Computed values

GGA-PBEsol predicts that the (100) surface of Fe5Ga (space group C2/m) (3.4 Å film) has a near-Fermi-level density of states (DOS, window half-width ≈ 0.2 eV) of 0.926 states/eV per atom and a max. atomic spin moment ms of 2.834 μ_B.
r²SCAN gives a (110) slab of Au2SrGe2 (space group P4/nmm) (8.9 Å film) a near-Fermi-level density of states (DOS, window half-width ≈ 0.2 eV) of 0.435 states/eV per atom.
r²SCAN predicts that a (001) slab of Sn2InAu8 (space group C2/m) (12.9 Å film) has a near-Fermi-level density of states (DOS, window half-width ≈ 0.2 eV) of 0.280 states/eV per atom.
HSE predicts that ScPtNiSn (space group F-43m) has a near-Fermi-level density of states (DOS, window half-width ≈ 0.2 eV) of 0.386 states/eV per atom and a Fermi-surface average of vF of 6.329 10⁵ m/s.
r²SCAN gives a (100) slab of In3Pd2 (space group P4/mbm) (10.9 Å film) a near-Fermi-level density of states (DOS, window half-width ≈ 0.2 eV) of 0.414 states/eV per atom.
DFT-LDA gives a (11-20) slab of Au3Sb2 (space group R-3m) (4.0 Å film) a near-Fermi-level density of states (DOS, window half-width ≈ 0.2 eV) of 0.490 states/eV per atom.
GGA-PBEsol gives a (010) slab of Ga2Ni4Y2Sr (space group C2/m) (4.1 Å film) a near-Fermi-level density of states (DOS, window half-width ≈ 0.2 eV) of 0.562 states/eV per atom.
GGA-PBEsol predicts that a (001) slab of Ag4Si (space group P-421c) (8.6 Å film) has a near-Fermi-level density of states (DOS, window half-width ≈ 0.2 eV) of 0.379 states/eV per atom.
HSE predicts that a (11-20) slab of Ta3C2 (space group R-3m) (7.8 Å film) has a near-Fermi-level density of states (DOS, window half-width ≈ 0.2 eV) of 0.495 states/eV per atom.
SOGGA predicts that the (10-10) surface of Hf6GaP2 (space group P-62m) (18.5 Å film) has a near-Fermi-level density of states (DOS, window half-width ≈ 0.2 eV) of 0.665 states/eV per atom.
DFT-LDA predicts that a freestanding sheet of Ti2CF2 MXene (1 layer) has a near-Fermi-level density of states (DOS, window half-width ≈ 0.2 eV) of 0.364 states/eV per atom.
r2SCAN+SOC predicts that the (11-20) surface of LaPd2Ga (space group R-3m) (8.8 Å film) has a near-Fermi-level density of states (DOS, window half-width ≈ 0.2 eV) of 0.642 states/eV per atom.
HSE predicts that the (010) surface of Y6PdCu5 (space group Cmmm) (7.3 Å film) has a near-Fermi-level density of states (DOS, window half-width ≈ 0.2 eV) of 0.683 states/eV per atom.
DFT-LDA gives a freestanding sheet of Ta2CSb2 (space group R-3m) (2 layers) a near-Fermi-level density of states (DOS, window half-width ≈ 0.2 eV) of 0.421 states/eV per atom.
HSE gives AlPtLaSi2 (space group I4mm) a near-Fermi-level density of states (DOS, window half-width ≈ 0.2 eV) of 0.285 states/eV per atom.
GGA-PBEsol gives a (110) slab of Ga5PdRh4 (space group P4/mmm) (8.4 Å film) a near-Fermi-level density of states (DOS, window half-width ≈ 0.2 eV) of 0.522 states/eV per atom.
r²SCAN gives V2UO6 (space group P-31m) (remark: doubtful) a near-Fermi-level density of states (DOS, window half-width ≈ 0.2 eV) of 0.492 states/eV per atom and a spin polarization near the Fermi level of 100 %.
GGA-PBEsol predicts that In2Au5Sb2 (space group P-3m1) has a near-Fermi-level density of states (DOS, window half-width ≈ 0.2 eV) of 0.398 states/eV per atom.
r²SCAN predicts that Sn3Pd2RhYLa2 (space group Amm2) has a near-Fermi-level density of states (DOS, window half-width ≈ 0.2 eV) of 0.410 states/eV per atom.
AM05 predicts that a (010) slab of Y6N5F (space group C2/m) (10.3 Å film) has a near-Fermi-level density of states (DOS, window half-width ≈ 0.2 eV) of 0.230 states/eV per atom.
GGA-PBEsol gives a (11-20) slab of Ga4Pd2RhBa (space group R-3m) (8.5 Å film) a near-Fermi-level density of states (DOS, window half-width ≈ 0.2 eV) of 0.460 states/eV per atom.
GGA-PBEsol predicts that the (100) surface of NpRu2Si2 (space group I4/mmm) (6.2 Å film) has a near-Fermi-level density of states (DOS, window half-width ≈ 0.2 eV) of 1.978 states/eV per atom and a spin polarization near the Fermi level of 72.82 %.
HSEsol predicts that a (100) slab of AlAg3La (space group I4mm) (8.6 Å film) (remark: doubtful) has a near-Fermi-level density of states (DOS, window half-width ≈ 0.2 eV) of 0.448 states/eV per atom.
EV93 gives the (010) surface of V3Mo (space group Cmcm) (4.2 Å film) a near-Fermi-level density of states (DOS, window half-width ≈ 0.2 eV) of 1.646 states/eV per atom.